Relaxed structures from a DFT study of the reaction PH2C(CH3)3(g) → PHC(CH3)3* + H* (dissociative adsorption) at facing atoms of two dimer rows (bare Si and bare Si) on clean Si(001)-2×1

They can include metastable forms and reference structures, such as a clean host or a free molecule. Learned potentials proposed many of the starting structures, and made any amorphous part.

A slab (C4H43PSi112), relaxed in r2SCAN+rVV10 with the first 64 atoms held:
160
Lattice="15.3748 0 0 0 15.3748 0 0 0 27.5" pbc="T T F"
H 1.922 0.789 6
H 5.766 0.789 6
H 9.609 0.789 6
H 13.453 0.789 6
H 1.922 3.055 6
H 5.766 3.055 6
H 9.609 3.055 6
H 13.453 3.055 6
H 1.922 4.633 6
H 5.766 4.633 6
H 9.609 4.633 6
H 13.453 4.633 6
H 1.922 6.899 6
H 5.766 6.899 6
H 9.609 6.899 6
H 13.453 6.899 6
H 1.922 8.476 6
H 5.766 8.476 6
H 9.609 8.476 6
H 13.453 8.476 6
H 1.922 10.742 6
H 5.766 10.742 6
H 9.609 10.742 6
H 13.453 10.742 6
H 1.922 12.32 6
H 5.766 12.32 6
H 9.609 12.32 6
H 13.453 12.32 6
H 1.922 14.586 6
H 5.766 14.586 6
H 9.609 14.586 6
H 13.453 14.586 6
Si 1.922 1.922 6.968
Si 5.766 1.922 6.968
Si 9.609 1.922 6.968
Si 13.453 1.922 6.968
Si 1.922 5.766 6.968
Si 5.766 5.766 6.968
Si 9.609 5.766 6.968
Si 13.453 5.766 6.968
Si 1.922 9.609 6.968
Si 5.766 9.609 6.968
Si 9.609 9.609 6.968
Si 13.453 9.609 6.968
Si 1.922 13.453 6.968
Si 5.766 13.453 6.968
Si 9.609 13.453 6.968
Si 13.453 13.453 6.968
Si 0 1.922 8.327
Si 3.844 1.922 8.327
Si 7.687 1.922 8.327
Si 11.531 1.922 8.327
Si 0 5.766 8.327
Si 3.844 5.766 8.327
Si 7.687 5.766 8.327
Si 11.531 5.766 8.327
Si 0 9.609 8.327
Si 3.844 9.609 8.327
Si 7.687 9.609 8.327
Si 11.531 9.609 8.327
Si 0 13.453 8.327
Si 3.844 13.453 8.327
Si 7.687 13.453 8.327
Si 11.531 13.453 8.327
Si 3.863 0.001 9.684
Si 7.625 0.001 9.679
Si 11.545 0 9.686
Si 15.309 0.001 9.677
Si 3.897 3.843 9.684
Si 7.671 3.842 9.684
Si 11.581 3.844 9.688
Si 15.355 3.841 9.684
Si 3.869 7.688 9.682
Si 7.636 7.688 9.681
Si 11.556 7.687 9.68
Si 15.319 7.689 9.678
Si 3.896 11.531 9.687
Si 7.67 11.532 9.686
Si 11.583 11.531 9.688
Si 15.362 11.53 9.689
Si 1.889 0.001 10.929
Si 9.575 0 10.942
Si 1.899 7.69 10.934
Si 9.593 7.686 10.939
Si 1.941 3.841 10.95
Si 9.628 3.849 10.962
Si 1.947 11.518 10.965
Si 9.63 11.528 10.961
Si 5.743 0.003 11.139
Si 13.426 0.001 11.139
Si 5.791 3.838 11.13
Si 13.477 3.838 11.136
Si 5.752 7.689 11.136
Si 13.436 7.687 11.134
Si 5.79 11.538 11.134
Si 13.479 11.537 11.136
Si 1.921 1.912 12.269
Si 9.607 1.917 12.275
Si 1.945 5.774 12.254
Si 9.634 5.779 12.278
Si 1.964 9.587 12.289
Si 9.641 9.595 12.273
Si 1.917 13.462 12.261
Si 9.608 13.458 12.277
Si 5.755 5.757 12.529
Si 13.44 5.761 12.536
Si 5.76 9.619 12.536
Si 13.442 9.613 12.535
Si 5.778 13.459 12.546
Si 13.458 13.458 12.548
Si 5.775 1.922 12.55
Si 13.459 1.919 12.552
Si 0.11 1.799 13.812
Si 7.796 1.803 13.819
Si 3.746 2.026 13.798
Si 11.431 2.018 13.802
Si 3.726 5.713 13.761
Si 11.424 5.697 13.797
Si 0.102 5.806 13.765
Si 7.783 5.804 13.771
Si 0.097 9.559 13.778
Si 7.794 9.574 13.765
Si 3.751 9.661 13.812
Si 11.428 9.679 13.797
Si 3.743 13.38 13.78
Si 11.432 13.36 13.803
Si 0.109 13.581 13.803
Si 7.796 13.577 13.821
Si 2.847 0.014 14.544
Si 10.541 0.002 14.546
Si 1.037 3.812 14.524
Si 8.719 3.813 14.533
Si 1.018 11.563 14.517
Si 8.722 11.568 14.532
Si 10.863 7.688 14.896
Si 0.848 7.681 14.97
Si 3.266 7.673 14.997
Si 8.483 7.688 15.011
Si 3.25 3.868 15.204
Si 10.932 3.851 15.228
Si 3.229 11.545 15.18
Si 10.934 11.526 15.226
Si 0.623 0 15.284
Si 8.318 0.003 15.288
H 7.947 7.692 16.399
P 4.491 7.21 16.84
H 5.003 10.13 16.984
H 3.599 6.206 17.305
H 2.514 9.548 17.358
H 6.236 9.275 17.929
C 5.204 9.634 17.937
C 4.222 8.49 18.195
C 2.79 9.01 18.268
H 2.077 8.197 18.417
H 5.11 10.389 18.723
H 2.689 9.71 19.104
H 5.597 7.371 19.47
C 4.588 7.787 19.506
H 3.892 6.979 19.736
H 4.552 8.51 20.327
